formula & space group & system & functional & remark & result \\
\hline
iron(III) arsenate & P-1 & substitutional Co impurity at the Fe site, 1/10 substitution & DFT (r2SCAN) & - & energy of substitution 1.5 eV \\
Pd2Ta3 & I4/mmm & neutral vacancy on the Ta sublattice (next to 5 Pd and 9 Ta), palladium-rich, 25 atoms/cell & DFT (r2SCAN) & - & E_f 2.6 eV \\
Al2Cu3Pt2 & R3m & neutral vacancy on the Cu sublattice (next to 6 Al and 6 Cu), 28-atom host supercell & DFT (r2SCAN) & - & near-Fermi-level density of states (DOS, window half-width ≈ 0.4 eV) 0.416 states/eV per atom \\
(100) CuPtW surface & P4/nmm & 6.9 Å slab & BEEF-vdW & - & work function 4.9 eV \\
(001) Nb10Ta surface & C2/m & 14.1 Å slab & PET-MAD-S 1.6 (machine-learned potential) & - & γ_surf 2.5 J/m² \\
Ni3FeP2 & C2/c & - & BEEF-vdW & doubtful: it includes the strain energy of another functional's geometry & formation energy from the elements -0.4 eV atom⁻¹ \\
SnAlBa2As & P21/m & - & vdW-DF & - & formation energy from the elements -0.9 eV atom⁻¹ \\
(11-20) BeNaP surface & P-6m2 & 20.1 Å slab & HSE12s & - & ionization potential (IP) 4.3 eV \\
Ga7P3As3Sb & Cm & neutral antisite Sb on the As sublattice (site 3 of 3), relative to the pure elements, supercell of 42 atoms & DFT (r2SCAN) & - & E_f 0.8 eV \\
SiSSe & P21/c & ultrathin sheet, 3-layer & HISS & doubtful: the cell may not be fully relaxed & electron affinity χ 2.9 eV \\
In2Cu & Fm-3m & - & DFT (PBEsol) & - & near-Fermi-level density of states (DOS, window half-width ≈ 0.4 eV) 0.325 states/eV per atom \\
(11-20) ordered ScSe0.5S0.5 surface & R3m & 5.5 Å slab & DFT (PBEsol) & - & calculated VBM–CBM gap 0.0 eV \\
Zr2Si & P-62m & (10-10) surface, 6.3 Å film & hybrid DFT (HSE06) & - & work function 3.7 eV \\
La2YSb2 & P4/mbm & Ga substituting for Sb, 1 in 16 & DFT (r2SCAN) & - & near-Fermi-level density of states (DOS, window half-width ≈ 0.4 eV) 0.789 states/eV per atom \\
(110) Ti8C3N2 surface & C2/m & 15.4 Å slab & DFT (r2SCAN) & - & γ_surf 2.5 J/m² \\
Cr8Ru5 & R-3m & (10-11) surface, 11.8 Å film & mBEEF & - & calculated VBM–CBM gap 0.0 eV \\
Al2CoHf & Cmcm & - & HISS & - & calculated VBM–CBM gap 0.0 eV \\
IrCuCl6 & C2/m & neutral vacancy on the Ir sublattice, relative to the pure elements, supercell of 32 atoms & PET-OMat-S (machine-learned potential) & doubtful: it includes the strain energy of another functional's geometry & E_f 3.9 eV \\
Al8PAs5Sb2 & Pm & - & DFT (r2SCAN) & - & a-axis lattice constant 9.989 Å; b-axis length 4.086 Å; c lattice constant 10.01 Å \\
Mg2BaSb2 & C2/c & neutral interstitial O atom, relative to the pure elements, supercell of 40 atoms & revTPSS & doubtful: it includes the strain energy of another functional's geometry & E_f -2.6 eV \\
(110) SnCoRuMn surface & F-43m & 8.6 Å slab & N12 & doubtful: it includes the strain energy of another functional's geometry & γ_surf 2.0 J/m² \\
(11-20) Mg2CaAsSb surface & P3m1 & 9.0 Å slab & HSEsol & - & ionization potential (IP) 4.7 eV \\
Ni5Ba6O15 & R32 & substitutional Co impurity at the Ni site (site 3 of 3), 1/5 substitution & hybrid DFT (HSE06) & doubtful & calculated maximum gap around the Fermi energy 1.625 eV \\
Hf2Ge & I4/mcm & substitutional Pt impurity at the Ge site, 1/8 substitution & DFT (PBEsol) & - & energy of substitution 0.5 eV \\
Ga4NiCa & Pmma & substitutional Pt impurity at the Ni site, 1/4 substitution & DFT (r2SCAN) & - & a-axis lattice constant 7.599 Å; b-axis length 4.005 Å; c lattice constant 6.926 Å; mean dopant-site bond length (CN = 9) 2.640 Å; ΔV_atom/V_atom 1.911 % \\
Pd9TiMg2 & P4/mmm & neutral vacancy on the Pd sublattice (site 2 of 4), relative to the pure elements, supercell of 48 atoms & DFT (PBEsol) & - & E_f 1.5 eV \\
GaPd9Ta2 & P4/mmm & - & DFT (PBEsol) & - & near-Fermi-level density of states (DOS, window half-width ≈ 0.4 eV) 0.695 states/eV per atom \\
Al2Ti6O & - & (0001) thin film, ~9 Å thick, indexed on the ordered crystal's axes, outermost Ti replaced by Zr & DFT (r2SCAN) & doubtful & work function 4.2 eV \\
AlGa5Sb6 & Pmm2 & neutral vacancy on the Sb sublattice (site 1 of 4), 24-atom host supercell & DFT (r2SCAN) & - & average outward displacement of the defect's nearest neighbors -0.145 Å; maximum displacement of a host atom from its unrelaxed position 0.621 Å \\
Sc3In3Sb2Te4 & P-1 & - & DFT (PBEsol) & - & volume 28 Å^3/atom \\
Tl2SeI4 & I4/mmm & - & mBEEF & - & calculated maximum gap around the Fermi energy 1.557 eV; calculated highest occupied to lowest unoccupied eigenvalue gap 1.557 eV \\
Th4N2Bi2SO & C222 & - & DFT (PBEsol) & - & compression modulus 87 GPa \\